First-principles data

compound & space group & system & functional & remark & result \\
\hline
lead hexaselenohypodiphosphate & R3̄ & temperature: 300 & Boltzmann equation in r2SCAN+rVV10 & - & average lattice thermal conductivity at 300 K from the Boltzmann transport equation with r2SCAN 0.76 W m-1 K-1; 300 K lattice thermal conductivity (LTC) in the lowest-κ direction from r2SCAN Boltzmann transport calculations 0.45 W m-1 K-1; ratio of maximum to minimum directional lattice thermal conductivity at 300 K from the Boltzmann transport equation with the r2SCAN functional 1.99; mean phonon Γ/ω at 300 K (r2SCAN BTE) 3.55 %; off-diagonal share of the lattice thermal conductivity at 300 K from r2SCAN Boltzmann transport 13.21 % \\
In₄S₃ & Pnnm & temperature: 300 & Boltzmann equation in r2SCAN & - & average lattice thermal conductivity at 300 K from the Boltzmann transport equation with r2SCAN 0.71 W m-1 K-1; mean phonon Γ/ω at 300 K (r2SCAN BTE) 4.78 %; off-diagonal share of the lattice thermal conductivity at 300 K from r2SCAN Boltzmann transport 20.89 % \\
Zn₂HgRb₂GeTe₆ & C2/c & temperature: 300 & Boltzmann equation in r2SCAN+rVV10 & - & average lattice thermal conductivity at 300 K from the Boltzmann transport equation with r2SCAN 0.29 W m-1 K-1; 300 K lattice thermal conductivity (LTC) in the lowest-κ direction from r2SCAN Boltzmann transport calculations 0.21 W m-1 K-1; ratio of maximum to minimum directional lattice thermal conductivity at 300 K from the Boltzmann transport equation with the r2SCAN functional 1.57; average frequency-normalised phonon broadening at 300 K from r2SCAN including dispersion interactions 5.4 %; coherence fraction κC/(κP + κC) at 300 K in vdW-corrected r2SCAN 53 % \\
zircon-type tantalum borate & - & temperature: 300, grain: 20 & Boltzmann equation in r2SCAN & - & average lattice thermal conductivity at 300 K from the Boltzmann transport equation with r2SCAN 46.09 W m-1 K-1; 300 K lattice thermal conductivity (LTC) in the lowest-κ direction from r2SCAN Boltzmann transport calculations 43.17 W m-1 K-1; ratio of maximum to minimum directional lattice thermal conductivity at 300 K from the Boltzmann transport equation with the r2SCAN functional 1.20; mean phonon Γ/ω at 300 K (r2SCAN BTE) 0.60 %; off-diagonal share of the lattice thermal conductivity at 300 K from r2SCAN Boltzmann transport 1.00 %; direction-averaged κL (r2SCAN, 300 K, 20 nm grains) 9.1 W m-1 K-1 \\
GaCsSi₇Te₁₂ & P1 & temperature: 300 & Boltzmann equation in r2SCAN & - & average lattice thermal conductivity at 300 K from the Boltzmann transport equation with r2SCAN 0.14 W m-1 K-1; 300 K lattice thermal conductivity (LTC) in the lowest-κ direction from r2SCAN Boltzmann transport calculations 0.13 W m-1 K-1; ratio of maximum to minimum directional lattice thermal conductivity at 300 K from the Boltzmann transport equation with the r2SCAN functional 1.18; mean phonon Γ/ω at 300 K (r2SCAN BTE) 7.89 %; off-diagonal share of the lattice thermal conductivity at 300 K from r2SCAN Boltzmann transport 62.91 % \\
Mg₃Pb₂Ba₂Tl₂Ge₄S₁₆ & I4̄2d & temperature: 300 & Boltzmann equation in r2SCAN & - & average lattice thermal conductivity at 300 K from the Boltzmann transport equation with r2SCAN 0.39 W m-1 K-1; 300 K lattice thermal conductivity (LTC) in the lowest-κ direction from r2SCAN Boltzmann transport calculations 0.33 W m-1 K-1; ratio of maximum to minimum directional lattice thermal conductivity at 300 K from the Boltzmann transport equation with the r2SCAN functional 1.26; mean relative phonon linewidth at 300 K (r2SCAN) 6.3 %; r2SCAN coherence fraction κC/(κP + κC) at 300 K 60 % \\
PtYSbO₆ & P312 & temperature: 300 & Boltzmann equation in r2SCAN & - & average lattice thermal conductivity at 300 K from the Boltzmann transport equation with r2SCAN 14.82 W m-1 K-1; 300 K lattice thermal conductivity (LTC) in the lowest-κ direction from r2SCAN Boltzmann transport calculations 9.71 W m-1 K-1; ratio of maximum to minimum directional lattice thermal conductivity at 300 K from the Boltzmann transport equation with the r2SCAN functional 1.79; mean phonon Γ/ω at 300 K (r2SCAN BTE) 0.67 %; off-diagonal share of the lattice thermal conductivity at 300 K from r2SCAN Boltzmann transport 0.82 % \\
NbMgLi₂O₂F₃ & Imm2 & temperature: 300 & Boltzmann equation in r2SCAN & - & average lattice thermal conductivity at 300 K from the Boltzmann transport equation with r2SCAN 4.79 W m-1 K-1; r2SCAN phonon thermal conductivity κph in the direction of poorest heat conduction at 300 K 1.63 W m-1 K-1; κL,max/κL,min (r2SCAN, 300 K) 4.8; mean relative phonon linewidth at 300 K (r2SCAN) 3.0 %; off-diagonal share of the lattice thermal conductivity at 300 K from r2SCAN Boltzmann transport 13.71 % \\
CrMo₂B₆P₁₂ & P6̄2m & temperature: 300 & Boltzmann equation in r2SCAN & - & average lattice thermal conductivity at 300 K from the Boltzmann transport equation with r2SCAN 74.30 W m-1 K-1; r2SCAN phonon thermal conductivity κph in the direction of poorest heat conduction at 300 K 53.23 W m-1 K-1; κL,max/κL,min (r2SCAN, 300 K) 1.6; mean relative phonon linewidth at 300 K (r2SCAN) 0.2 % \\
NaCoGe2O6 & C2/m & temperature: 300 & Boltzmann equation in r2SCAN & - & average lattice thermal conductivity at 300 K from the Boltzmann transport equation with r2SCAN 8.75 W m-1 K-1; r2SCAN phonon thermal conductivity κph in the direction of poorest heat conduction at 300 K 1.30 W m-1 K-1; κL,max/κL,min (r2SCAN, 300 K) 10.6; mean relative phonon linewidth at 300 K (r2SCAN) 2.4 %; off-diagonal share of the lattice thermal conductivity at 300 K from r2SCAN Boltzmann transport 4.54 % \\
Zn₂HgK₂SiTe₆ & C2/c & temperature: 300 & Boltzmann equation in r2SCAN & - & average lattice thermal conductivity at 300 K from the Boltzmann transport equation with r2SCAN 0.29 W m-1 K-1; 300 K lattice thermal conductivity (LTC) in the lowest-κ direction from r2SCAN Boltzmann transport calculations 0.20 W m-1 K-1; ratio of maximum to minimum directional lattice thermal conductivity at 300 K from the Boltzmann transport equation with the r2SCAN functional 1.75; mean relative phonon linewidth at 300 K (r2SCAN) 6.7 %; r2SCAN coherence fraction κC/(κP + κC) at 300 K 52 % \\
Ra₆TmAcB₆O₁₈ & R3̄ & temperature: 300 & Boltzmann equation in r2SCAN & - & average lattice thermal conductivity at 300 K from the Boltzmann transport equation with r2SCAN 0.64 W m-1 K-1; 300 K lattice thermal conductivity (LTC) in the lowest-κ direction from r2SCAN Boltzmann transport calculations 0.57 W m-1 K-1; ratio of maximum to minimum directional lattice thermal conductivity at 300 K from the Boltzmann transport equation with the r2SCAN functional 1.36; mean phonon Γ/ω at 300 K (r2SCAN BTE) 7.92 %; off-diagonal share of the lattice thermal conductivity at 300 K from r2SCAN Boltzmann transport 50.35 % \\
CaAs₂O₆ & P3̄1m & temperature: 300 & Boltzmann equation in r2SCAN & - & average lattice thermal conductivity at 300 K from the Boltzmann transport equation with r2SCAN 17.05 W m-1 K-1; r2SCAN phonon thermal conductivity κph in the direction of poorest heat conduction at 300 K 7.80 W m-1 K-1; ratio of maximum to minimum directional lattice thermal conductivity at 300 K from the Boltzmann transport equation with the r2SCAN functional 2.79; mean phonon Γ/ω at 300 K (r2SCAN BTE) 0.85 %; off-diagonal share of the lattice thermal conductivity at 300 K from r2SCAN Boltzmann transport 1.92 % \\
VMg₃S₄ & I4/mmm & temperature: 300, grain: 20 & Boltzmann equation in r2SCAN+rVV10 & without scattering by spins & average lattice thermal conductivity at 300 K from the Boltzmann transport equation with r2SCAN 19.81 W m-1 K-1; 300 K lattice thermal conductivity (LTC) in the lowest-κ direction from r2SCAN Boltzmann transport calculations 17.24 W m-1 K-1; ratio of maximum to minimum directional lattice thermal conductivity at 300 K from the Boltzmann transport equation with the r2SCAN functional 1.22; mean phonon thermal conductivity κph at 300 K and 20 nm grain size calculated using r2SCAN with van der Waals corrections 6.6 W m-1 K-1 \\
LiHfPdIn & F-43m & temperature: 300 & Boltzmann equation in r2SCAN & - & average lattice thermal conductivity at 300 K from the Boltzmann transport equation with r2SCAN 11.61 W m-1 K-1; 300 K lattice thermal conductivity (LTC) in the lowest-κ direction from r2SCAN Boltzmann transport calculations 11.61 W m-1 K-1; ratio of maximum to minimum directional lattice thermal conductivity at 300 K from the Boltzmann transport equation with the r2SCAN functional 1.00; mean phonon Γ/ω at 300 K (r2SCAN BTE) 0.51 %; off-diagonal share of the lattice thermal conductivity at 300 K from r2SCAN Boltzmann transport 1.84 % \\
HgGa4P4Se & R3m & - & Boltzmann equation in r2SCAN & - & average lattice thermal conductivity at 300 K from the Boltzmann transport equation with r2SCAN 4.38 W m-1 K-1; 300 K lattice thermal conductivity (LTC) in the lowest-κ direction from r2SCAN Boltzmann transport calculations 1.32 W m-1 K-1; ratio of maximum to minimum directional lattice thermal conductivity at 300 K from the Boltzmann transport equation with the r2SCAN functional 4.49; mean phonon Γ/ω at 300 K (r2SCAN BTE) 2.53 %; off-diagonal share of the lattice thermal conductivity at 300 K from r2SCAN Boltzmann transport 2.69 % \\
Sn₂HfO₆ & Pnnm & temperature: 300, grain: 20 & Boltzmann equation in r2SCAN & - & average lattice thermal conductivity at 300 K from the Boltzmann transport equation with r2SCAN 25.61 W m-1 K-1; 300 K lattice thermal conductivity (LTC) in the lowest-κ direction from r2SCAN Boltzmann transport calculations 16.92 W m-1 K-1; ratio of maximum to minimum directional lattice thermal conductivity at 300 K from the Boltzmann transport equation with the r2SCAN functional 2.34; mean phonon Γ/ω at 300 K (r2SCAN BTE) 0.90 %; off-diagonal share of the lattice thermal conductivity at 300 K from r2SCAN Boltzmann transport 2.00 %; direction-averaged κL (r2SCAN, 300 K, 20 nm grains) 7.6 W m-1 K-1 \\
sulvanite-type copper vanadium telluride & P4̄3m & temperature: 300 & Boltzmann equation in r2SCAN & - & average lattice thermal conductivity at 300 K from the Boltzmann transport equation with r2SCAN 6.43 W m-1 K-1; 300 K lattice thermal conductivity (LTC) in the lowest-κ direction from r2SCAN Boltzmann transport calculations 6.43 W m-1 K-1; ratio of maximum to minimum directional lattice thermal conductivity at 300 K from the Boltzmann transport equation with the r2SCAN functional 1.00; mean phonon Γ/ω at 300 K (r2SCAN BTE) 0.80 %; off-diagonal share of the lattice thermal conductivity at 300 K from r2SCAN Boltzmann transport 0.79 % \\
Ba3HgAl2O5Te & P213 & temperature: 300 & Boltzmann equation in r2SCAN & - & average lattice thermal conductivity at 300 K from the Boltzmann transport equation with r2SCAN 1.16 W m-1 K-1; 300 K lattice thermal conductivity (LTC) in the lowest-κ direction from r2SCAN Boltzmann transport calculations 1.16 W m-1 K-1; ratio of maximum to minimum directional lattice thermal conductivity at 300 K from the Boltzmann transport equation with the r2SCAN functional 1.00; mean relative phonon linewidth at 300 K (r2SCAN) 2.0 %; off-diagonal share of the lattice thermal conductivity at 300 K from r2SCAN Boltzmann transport 24.00 % \\
Sn₂PbGeTe₄ & Cm & temperature: 300 & Boltzmann equation in r2SCAN+rVV10 & - & average lattice thermal conductivity at 300 K from the Boltzmann transport equation with r2SCAN 1.00 W m-1 K-1; 300 K lattice thermal conductivity (LTC) in the lowest-κ direction from r2SCAN Boltzmann transport calculations 0.79 W m-1 K-1; ratio of maximum to minimum directional lattice thermal conductivity at 300 K from the Boltzmann transport equation with the r2SCAN functional 1.50; mean phonon Γ/ω at 300 K (r2SCAN BTE) 3.63 %; off-diagonal share of the lattice thermal conductivity at 300 K from r2SCAN Boltzmann transport 21.59 % \\
Y4Rh3PtSbTe3 & R3m & temperature: 300 & Boltzmann equation in r2SCAN+rVV10 & - & average lattice thermal conductivity at 300 K from the Boltzmann transport equation with r2SCAN 3.40 W m-1 K-1; 300 K lattice thermal conductivity (LTC) in the lowest-κ direction from r2SCAN Boltzmann transport calculations 3.36 W m-1 K-1; ratio of maximum to minimum directional lattice thermal conductivity at 300 K from the Boltzmann transport equation with the r2SCAN functional 1.04; mean phonon Γ/ω at 300 K (r2SCAN BTE) 0.88 %; off-diagonal share of the lattice thermal conductivity at 300 K from r2SCAN Boltzmann transport 4.03 % \\
Zr₄MgN₆ & C2/m & temperature: 300 & Boltzmann equation in r2SCAN & - & average lattice thermal conductivity at 300 K from the Boltzmann transport equation with r2SCAN 4.60 W m-1 K-1; 300 K lattice thermal conductivity (LTC) in the lowest-κ direction from r2SCAN Boltzmann transport calculations 3.23 W m-1 K-1; ratio of maximum to minimum directional lattice thermal conductivity at 300 K from the Boltzmann transport equation with the r2SCAN functional 1.77; mean relative phonon linewidth at 300 K (r2SCAN) 3.7 %; off-diagonal share of the lattice thermal conductivity at 300 K from r2SCAN Boltzmann transport 12.61 % \\
yttrium(III) sulfide & C2/m & temperature: 300 & Boltzmann equation in r2SCAN & - & average lattice thermal conductivity at 300 K from the Boltzmann transport equation with r2SCAN 4.24 W m-1 K-1; r2SCAN phonon thermal conductivity κph in the direction of poorest heat conduction at 300 K 1.82 W m-1 K-1; κL,max/κL,min (r2SCAN, 300 K) 3.8; mean relative phonon linewidth at 300 K (r2SCAN) 1.4 %; off-diagonal share of the lattice thermal conductivity at 300 K from r2SCAN Boltzmann transport 6.74 % \\
Na₃HTe & Pm3̄m & temperature: 300 & Boltzmann equation in r2SCAN & - & average lattice thermal conductivity at 300 K from the Boltzmann transport equation with r2SCAN 1.60 W m-1 K-1; 300 K lattice thermal conductivity (LTC) in the lowest-κ direction from r2SCAN Boltzmann transport calculations 1.60 W m-1 K-1; ratio of maximum to minimum directional lattice thermal conductivity at 300 K from the Boltzmann transport equation with the r2SCAN functional 1.00; mean phonon Γ/ω at 300 K (r2SCAN BTE) 4.50 %; off-diagonal share of the lattice thermal conductivity at 300 K from r2SCAN Boltzmann transport 11.00 % \\
MgCa₂S₃ & P3̄m1 & temperature: 300, grain: 20 & Boltzmann equation in r2SCAN & - & average lattice thermal conductivity at 300 K from the Boltzmann transport equation with r2SCAN 8.85 W m-1 K-1; 300 K lattice thermal conductivity (LTC) in the lowest-κ direction from r2SCAN Boltzmann transport calculations 8.22 W m-1 K-1; ratio of maximum to minimum directional lattice thermal conductivity at 300 K from the Boltzmann transport equation with the r2SCAN functional 1.23; mean phonon Γ/ω at 300 K (r2SCAN BTE) 1.29 %; off-diagonal share of the lattice thermal conductivity at 300 K from r2SCAN Boltzmann transport 4.23 %; direction-averaged κL (r2SCAN, 300 K, 20 nm grains) 4.7 W m-1 K-1 \\
silver metagermanate & P2₁2₁2₁ & temperature: 300 & Boltzmann equation in r2SCAN & - & average lattice thermal conductivity at 300 K from the Boltzmann transport equation with r2SCAN 1.43 W m-1 K-1; 300 K lattice thermal conductivity (LTC) in the lowest-κ direction from r2SCAN Boltzmann transport calculations 1.17 W m-1 K-1; ratio of maximum to minimum directional lattice thermal conductivity at 300 K from the Boltzmann transport equation with the r2SCAN functional 1.40; mean relative phonon linewidth at 300 K (r2SCAN) 4.2 %; r2SCAN coherence fraction κC/(κP + κC) at 300 K 27 % \\
Al₇AuSr₆O₁₆ & I4̄2d & temperature: 300 & Boltzmann equation in r2SCAN & - & average lattice thermal conductivity at 300 K from the Boltzmann transport equation with r2SCAN 2.76 W m-1 K-1; 300 K lattice thermal conductivity (LTC) in the lowest-κ direction from r2SCAN Boltzmann transport calculations 2.67 W m-1 K-1; ratio of maximum to minimum directional lattice thermal conductivity at 300 K from the Boltzmann transport equation with the r2SCAN functional 1.10; mean relative phonon linewidth at 300 K (r2SCAN) 1.8 %; r2SCAN coherence fraction κC/(κP + κC) at 300 K 21 % \\
LaTlSe₂ & Fd3̄m & temperature: 300 & Boltzmann equation in r2SCAN+rVV10 & - & average lattice thermal conductivity at 300 K from the Boltzmann transport equation with r2SCAN 1.16 W m-1 K-1; 300 K lattice thermal conductivity (LTC) in the lowest-κ direction from r2SCAN Boltzmann transport calculations 1.16 W m-1 K-1; ratio of maximum to minimum directional lattice thermal conductivity at 300 K from the Boltzmann transport equation with the r2SCAN functional 1.00; mean phonon Γ/ω at 300 K (r2SCAN BTE) 2.86 %; off-diagonal share of the lattice thermal conductivity at 300 K from r2SCAN Boltzmann transport 16.09 % \\
MgCd7Te16 & P-1 & temperature: 300 & Boltzmann equation in r2SCAN+rVV10 & - & average lattice thermal conductivity at 300 K from the Boltzmann transport equation with r2SCAN 0.76 W m-1 K-1; 300 K lattice thermal conductivity (LTC) in the lowest-κ direction from r2SCAN Boltzmann transport calculations 0.75 W m-1 K-1; ratio of maximum to minimum directional lattice thermal conductivity at 300 K from the Boltzmann transport equation with the r2SCAN functional 1.04; mean phonon Γ/ω at 300 K (r2SCAN BTE) 5.91 %; off-diagonal share of the lattice thermal conductivity at 300 K from r2SCAN Boltzmann transport 27.29 % \\
VCu₂CsTe₄ & C2 & temperature: 300 & Boltzmann equation in r2SCAN+rVV10 & - & average lattice thermal conductivity at 300 K from the Boltzmann transport equation with r2SCAN 0.67 W m-1 K-1; 300 K lattice thermal conductivity (LTC) in the lowest-κ direction from r2SCAN Boltzmann transport calculations 0.37 W m-1 K-1; ratio of maximum to minimum directional lattice thermal conductivity at 300 K from the Boltzmann transport equation with the r2SCAN functional 2.74; mean phonon Γ/ω at 300 K (r2SCAN BTE) 1.71 %; off-diagonal share of the lattice thermal conductivity at 300 K from r2SCAN Boltzmann transport 10.74 % \\
Al₄GeSe₃S & P1 & temperature: 300 & Boltzmann equation in r2SCAN+rVV10 & - & average lattice thermal conductivity at 300 K from the Boltzmann transport equation with r2SCAN 14.51 W m-1 K-1; vdW-corrected r2SCAN phonon thermal conductivity κph in the direction of poorest heat conduction at 300 K 12.9 W m-1 K-1; ratio of maximum to minimum directional lattice thermal conductivity at 300 K from the Boltzmann transport equation with the r2SCAN functional 1.22; mean phonon Γ/ω at 300 K (r2SCAN BTE) 0.55 %; off-diagonal share of the lattice thermal conductivity at 300 K from r2SCAN Boltzmann transport 0.43 % \\
rhombohedral copper scandium oxide & - & temperature: 300 & Boltzmann equation in r2SCAN & - & average lattice thermal conductivity at 300 K from the Boltzmann transport equation with r2SCAN 22.67 W m-1 K-1; 300 K lattice thermal conductivity (LTC) in the lowest-κ direction from r2SCAN Boltzmann transport calculations 19.34 W m-1 K-1; mean phonon Γ/ω at 300 K (r2SCAN BTE) 1.70 %; off-diagonal share of the lattice thermal conductivity at 300 K from r2SCAN Boltzmann transport 1.00 % \\